Computed values

| crystal | space group | system | experiment | method | remark | result |
|---|---|---|---|---|---|---|
| Tl2ICl | Amm2 | -0.5% biaxial strain in the (001) plane | - | rVV10 | - | lowest ω_opt(Γ) (< 0 if imaginary) 15.09 cm⁻¹ |
| Pd₃CuAg₂O₆ | P2/m, monoclinic | constrained to the Pd₃Ag₂AuO₆ lattice | - | SevenNet-0 (machine-learned potential) | - | lowest ω_opt(Γ) (< 0 if imaginary) 60.08 cm⁻¹ |
| Ca₂PdAu | Fm3̄m, cubic | ε_biax = -0.5% in the (110) plane | - | r²SCAN | - | lowest ω_opt(Γ) (< 0 if imaginary) 54.08 cm⁻¹ |
| AlInO2Cl2 | Pmm2 | - | - | HSE06+D3 | - | lowest ω_opt(Γ) (< 0 if imaginary) 76.77 cm⁻¹ |
| HgF | I4/mmm, tetragonal | under 4 GPa | - | r2SCAN+D3(BJ) | - | lowest ω_opt(Γ) (< 0 if imaginary) 44.90 cm⁻¹ |
| Pt7Sn | Fm-3m | - | - | HSE06 | - | lowest ω_opt(Γ) (< 0 if imaginary) 64.92 cm⁻¹ |
| vacancy-ordered double perovskite Cs2SnCl6 | Fm-3m | - | - | r²SCAN | - | lowest ω_opt(Γ) (< 0 if imaginary) 50.58 cm⁻¹; lattice thermal conductivity (κ_xx + κ_yy + κ_zz)/3 at 300 K 0.542 W/m·K; directionally averaged lattice thermal conductivity at 300 K without isotope scattering 0.544 W/m·K |
| Cs₄AuCuAs₂ | C2/m, monoclinic | uniaxial strain ε = -0.75% along [100] | - | PBEsol | - | lowest ω_opt(Γ) (< 0 if imaginary) 35.47 cm⁻¹ |
| Ag₂ZnSiSTe₃ | Cm, monoclinic | constrained to the Ag₂CdSiSTe₃ lattice | - | PET-OMAD-S (machine-learned potential) | - | lowest ω_opt(Γ) (< 0 if imaginary) 35.72 cm⁻¹ |
| Ga₃Al₂Bi₃Sb₂ | C2, monoclinic | ε_biax = +1.6% in the (001) plane | - | r²SCAN | - | lowest ω_opt(Γ) (< 0 if imaginary) 55.04 cm⁻¹ |
| Cd₆ZnSe₇ | R3m, rhombohedral | - | - | PBEsol | - | lowest ω_opt(Γ) (< 0 if imaginary) 19.15 cm⁻¹; lattice thermal conductivity (κ_xx + κ_yy + κ_zz)/3 at 300 K 4.811 W/m·K; κ_L perpendicular to c at 300 K 4.714 W/m·K; c-axis component of the lattice thermal conductivity tensor at 300 K 5.003 W/m·K; directionally averaged lattice thermal conductivity at 300 K without isotope scattering 4.914 W/m·K |
| TiAg₂Ga | P6₃/mmc, hexagonal | - | - | PBEsol | - | lowest ω_opt(Γ) (< 0 if imaginary) 16.93 cm⁻¹ |
| LiO | P6̄m2, hexagonal | - | - | PBEsol | - | lowest ω_opt(Γ) (< 0 if imaginary) 224.1 cm⁻¹ |
| cubic CaSiO3 perovskite | Pm-3m | +4.5% biaxial strain in the (110) plane | unstrained CaSiO3 (phase not stated): refractive index 1.62 | LDA | - | lowest ω_opt(Γ) (< 0 if imaginary) 128.9 cm⁻¹; mean high-frequency relative permittivity 3.877; long-wavelength refractive index n_∞ averaged over polarisation directions 1.969 |
| Mg₂BeZn₃Te₆ | P3m1, trigonal | - | - | r²SCAN | - | lowest ω_opt(Γ) (< 0 if imaginary) 24.28 cm⁻¹; κ_L perpendicular to c at 300 K 10.39 W/m·K |
| ZnLaScCd | I4̄m2, tetragonal | constrained to the MgLaScCd lattice | - | HSE03 | - | lowest ω_opt(Γ) (< 0 if imaginary) 79.36 cm⁻¹ |
| Pb4GeS3Se2 | I4mm | - | - | PET-OMAD-S (machine-learned potential) | - | lowest ω_opt(Γ) (< 0 if imaginary) -98.63 cm⁻¹ |
| SrZnO₂ | Pnma, orthorhombic | under 8 GPa | - | PBEsol | - | lowest ω_opt(Γ) (< 0 if imaginary) 40.21 cm⁻¹ |
| Ca₂Ag₃Au | R3̄m, rhombohedral | constrained to the Ca₂Pd₃Au lattice | - | PET-OMat-S (machine-learned potential) | - | lowest ω_opt(Γ) (< 0 if imaginary) 50.68 cm⁻¹ |
| CsKTl2Pb2 | P4mm | - | - | PBEsol | - | lowest ω_opt(Γ) (< 0 if imaginary) 32.86 cm⁻¹ |
| NbRuIrCo | Pmmm, orthorhombic | - | - | PET-OMat-S (machine-learned potential) | - | lowest ω_opt(Γ) (< 0 if imaginary) 132.9 cm⁻¹ |
| Ca2GeS3 | P-3m1 | - | - | PBEsol | doubtful | lowest ω_opt(Γ) (< 0 if imaginary) 44.46 cm⁻¹ |
| As₃BN₄ | P4̄3m, cubic | constrained to the In₃BN₄ lattice | - | SOGGA | - | lowest ω_opt(Γ) (< 0 if imaginary) -201.1 cm⁻¹ |
| MgYAlGe2 | P3m1 | - | - | HSE03 | - | lowest ω_opt(Γ) (< 0 if imaginary) 113.8 cm⁻¹ |